Simulation summary

Q: What does DFT-PBE give for Li₃Ag₃Sn₂ (R3m) (+1% uniaxial strain along [1-100], other dimensions held)?
A: The density of states within about 0.2 eV of the Fermi level is 0.262 states/eV per atom, the energy relative to the unstrained cell is 0.425 meV/atom and the uniaxial stress, positive in tension is 0.916 GPa.

Task: estimate the DFT-HSE06 result for MgPb₂S₂Se (Imm2) (+1% biaxial strain in the (100) plane).
Answer: calculated smallest direct gap 1.719 eV